Task: estimate the r²SCAN+rVV10 + harmonic transition-state theory on rescaled r²SCAN geometries and vibrations result for migration of the Cl interstitial in cubic purple plague (space group Fm$\bar{3}$m) (in 1 bar HCl + 1 bar H$_2$, dilute limit assumed, compound phases excluded) (remark: not checked against measurements; the barrier differs much at the rougher settings that chose the path; reaching this path from the most stable site may cost more).
Answer: log₁₀[Φ/(atoms m⁻¹ s⁻¹)] at 100 °C -28.5, log₁₀[Φ/(atoms m⁻¹ s⁻¹)] at 400 °C -8.0 and log₁₀[Φ/(atoms m⁻¹ s⁻¹)] at 800 °C 1.6